DFT results

Crystal & Symmetry & Theory & Result \\
\hline
Ge1 Pt1 S1 & P213 & HSE06 hybrid DFT & computed band gap 1.6 eV \\
BeZnGa2As2Te2 & P2 & r2SCAN meta-GGA & mean atomic volume 24 Å3/atom \\
B1 Ba2 Lu1 N2 O2(102) surface & P4/mmm & r2SCAN meta-GGA & surface formation energy 0.9 J m-2 \\
Al1 Cu1 Tm2 & P4/mmm & r2SCAN meta-GGA & shear modulus G 44 GPa; Young's modulus of elasticity 112 GPa \\
Br1 N3 Sb12 Zr20 & P-31m & r2SCAN meta-GGA & net magnetization 0.0 μ_B/atom \\
Ba1 Ni2 P4 & Fddd & r2SCAN meta-GGA & net magnetization 0.0 μ_B/atom \\
Ge1 Na2 O4 Zn1 & Pc & HSE06 hybrid DFT & computed E_g (direct) 4.62 eV \\
B24 Ba70 K3 O72 P23 & P-3 & r2SCAN meta-GGA & ρ 4.53 g/cc; energy above the lowest-energy combination of other phases 24 meV per atom; cohesive energy 5.46 eV/atom \\
CuMg30InV16O72 & P3 & r2SCAN meta-GGA & ρ 3.99 g/cc; energy above the lowest-energy combination of other phases 75 meV per atom; cohesive energy 5.54 eV/atom \\
C1 O1 Ti2(101) surface & I41/amd & r2SCAN meta-GGA & surface formation energy 1.8 J m-2 \\
Ba3 Ir2 O9 & R-3c & r2SCAN+rVV10 & ρ 7.81 g/cc; energy above the lowest-energy combination of other phases -32 meV per atom; cohesive energy 5.36 eV/atom \\
KAl(CN2)2 & I-42d & r2SCAN+rVV10 & computed band gap 5.3 eV \\